Calculated properties

| Formula | Theory | Closest Re separation at the diffusion saddle point (lowest-barrier hop) [Å] | Height h at the TS of the most favorable hop, above the top atom of the clean surface [Å] | net Bader charge at the saddle point of the lowest-energy hopping path [e] | Adatom spin moment magnitude (Hirshfeld) at the lowest-barrier hopping saddle point [Bohr magnetons] |
|---|---|---|---|---|---|
| Si/Re(0001) (single adatom) | r2SCAN+rVV10 | 2.36 | 1.87 | 0.29 | 0.00 |